Computed values

Task: estimate the r2SCAN+rVV10 result for monoclinic MgSe4V2 in Cm, monoclinic.
Answer: maximum local moment m_max 1.91 Bohr magnetons, μ0M 0.33 T, abs((N_↑ − N_↓)/(N_↑ + N_↓)) at EF 100 % and lowest energy among non-FM spin configurations, referenced to FM 15 meV per magnetic atom